gaseous PtOCl, name: chlorooxoplatinum
functional: G0W0@ωB97X-D3(BJ)//ωB97X-D3(BJ)
remark: not checked against measurements; a ground state's spin is unsure; spin-contaminated
E_B of occupied level 19 (numbered from the HOMO, degenerate levels grouped): 29.4 eV
E_B of occupied level 20 (numbered from the HOMO, degenerate levels grouped): 30.9 eV